First-principles data

(2×2)-O_fcc/Ir(111) at θ_O = 0.25
functional: r2SCAN on r2SCAN+rVV10 geometries
work function: 5.71 eV